Calculated properties

vanadium silver oxide (V2AgO4) [I4_1/amd, no. 141], spin polarization neglected by PBE => atomic volume 12 Å³ per atom
In2GaScSb4 [P3m1] by MACE-MPA-0+D3(BJ) (machine-learned potential) => bulk modulus 46 GPa
BiSb3Se4Te2 [Pm, no. 6], (001) biaxial strain, ε = +1.5% by MACE-MPA-0+D3(BJ) (machine-learned potential) => atomic volume 29 Å³ per atom
InGa3Se4 [P3m1], +1% biaxial strain in the (0001) plane by PBE+D3(BJ) => unit cell dimension a 3.875 Å, lattice parameter c 15.96 Å, ρ_calc 5.122 g/cm³, average nearest-neighbor distance 2.524 Å, shortest bond length from Ga to its first coordination sphere 2.455 Å, distance from Ga to its farthest first-shell neighbor 2.615 Å
rutile TiO2, shear strain of +3.6% between the [110] and [001] directions by PBEsol (remark: doubtful) => frequency of the lowest Γ-point optical mode (negative values denote imaginary frequencies) 36.17 cm-1
tungsten tin selenide (WSnSe4) [P-6m2, no. 187], (0001) biaxial strain, ε = -2.4% by rev-vdW-DF2 => atomic volume 23 Å³ per atom
diaspore (HAlO2) [Pnma, no. 62] by PBEsol+D3(BJ) (remark: doubtful: it includes the strain energy of another functional's geometry) => formation energy -2.4 eV atom⁻¹ [experimental value: formation enthalpy -2000 kJ/mol for Al2O3(H2O) (diaspore, 298 K)]
zinc beryllium nitride (ZnBe2N2) [P-3m1, no. 164] by LDA (remark: doubtful: it includes the strain energy of another functional's geometry) => formation energy -0.9 eV atom⁻¹
Zn5S3SeTe [C222, no. 21] by vdW-DF-cx => atomic volume 22 Å³ per atom
A-type Pr2O3 [P-3m1, no. 164] by LDA (VWN) => magnetic moment per atom 0.8 μ_B/atom
tungsten molybdenum sulfide (WMoS4), sheet, both in-plane lattice constants changed by +1% by rev-vdW-DF2 => electron affinity 4.2 eV
strontium scandium silicide (SrSc2Si2) [P4mm, no. 99] by PET-OMAD-S+D3(BJ) (machine-learned potential) => formation energy -0.3 eV atom⁻¹
Sc2InGaO6 [R3], +0.5% biaxial strain in the (0001) plane by r²SCAN => atomic volume 12 Å³ per atom
niobium tungsten telluride (NbW3Te8) [P-6m2, no. 187] by LDA (remark: doubtful) => D(E) averaged from about 0.4 eV below to about 0.4 eV above E_F 0.283 states/eV per atom
PbMgSSe [P-6m2, no. 187], in the PbCdSSe lattice by rev-vdW-DF2 => computed minimum vertical band gap 1.545 eV
PtCuSn2 [P-3m1], -1.6% biaxial strain in the (0001) plane by PET-OMAD-S (machine-learned potential) => atomic volume 19 Å³ per atom